Calculated properties

Calculations on a regular Ge-Ge bond decorated with 2 H near the Ge(001)/nitrided GeO2 interface (1.1 Å deep in Ge, measured from interface 2) with HSE06 (remark: one site in one model; the passivant doesn't stay bonded at the defect; its depth differs with its charge; not checked against measurements) yield a binding energy (positive if bound) relative to 2 separate atoms of interstitial H 7.2 Å into the Ge (Fermi level at the VBM of Ge) of 2.23 eV.